HSE gives cinnabar CdTe (space group P3121) ([11-20], [0001] shear strain component = +2.4%) (remark: doubtful) a calculated lowest direct bandgap of 0.916 eV and a median energy of optical excitations of 4.067 eV. Experimentally, unstrained CdTe (F-43m) has a band gap of 1.5 eV (bulk). evGW0@r2SCAN gives orthorhombic Cl3Cs2I3Ti (space group Fmm2) a calculated lowest direct bandgap of 3.744 eV. HSE06+D3 predicts that C15H10O2 (space group P-1) has a calculated lowest direct bandgap of 2.568 eV and a reciprocal of the direction-averaged inverse hole effective mass of 2.379 mₑ. DD-r2SCANH predicts that AgSc4AlSe8 (space group P-42m) (+2.4% uniaxial strain along [100], other dimensions held) has a calculated lowest direct bandgap of 2.958 eV. rev-vdW-DF2 predicts that monoclinic Ga4In2S3Se2Te (space group Cm) ([010], [001] shear strain component = +4.5%) has a calculated lowest direct bandgap of 0.886 eV. r²SCAN gives rhombohedral I2KTl (space group R-3m) (at 2 gigapascals) a calculated lowest direct bandgap of 3.358 eV. revPBE0 predicts that triclinic C5H5N3O (space group P-1) has a calculated lowest direct bandgap of 4.690 eV. GGA-PBEsol gives LaSn2BiO6 (space group R-3) a calculated lowest direct bandgap of 1.317 eV.